Computed values

crystal; space group; method; result
Mg (magnesium); P4₁32; r2SCAN+rVV10; magnetic moment 0.0 μB per atom
CaAg₂Cd₉ intermetallic; I4₁/amd; r2SCAN; B0 62 GPa
barium lanthanum oxide BaLa₂O₄; Fd3̄m; HSE06; "computed lowest direct bandgap 4.86 eV; computed band-gap energy (incl. SOC) 4.82 eV; calculated density 5.56 g/cc; energy relative to competing phases -2 meV atom⁻¹"
beta-cadmium indium selenide; I4̄; the study of doping limits (r2SCAN+rVV10, against HSE06's band edges); "n-type doping limit below the conduction band minimum -0.26 eV; p-type dopability limit above the valence band edge 0.81 eV"